| Formula | Symmetry | Case | Method | Remark | Work function [eV] |
|---|---|---|---|---|---|
| Ti3Sn | - | (110) film, about 10 Å thick, with In for the outermost Sn | PBEsol | - | 4.34 |
| Pd3AuBi6Sb2 | R-3 | (0001) surface, 11.9 Å film | HSE06 | - | 4.22 |
| LaRhIn | P-62m | (10-10) surface, 13.1 Å film | HSE06 | - | 2.76 |
| Co3Hf2Zr(110) | P4/mmm | slab thickness = 6.6 Å | HSE06 | doubtful | 4.00 |